Calculations on an atomically thin sheet of germanium selenide (GeSe) (biaxial in-plane strain ε = -1%) with PW91 yield a strain-induced change in total energy of 1.466 meV/atom and an average in-plane stress σ2D (+ tensile, − compressive) of -0.586 N/m.
Calculations on rock salt lithium chloride with PBE (remark: doubtful) yield a hole effective mass (harmonic mean over directions) of 1.161 m0.
With r²SCAN, we obtain for Ta2S5 (space group No. 65) (under 4.5 GPa) a maximum distance from S to its first-shell neighbors of 2.502 Å and a volume change of -5.503 %.
Calculations on Ru3Mo2 (space group No. 166) with revTPSS yield a density of states N(E) averaged over approximately EF ± 0.2 eV of 1.237 states/eV per atom.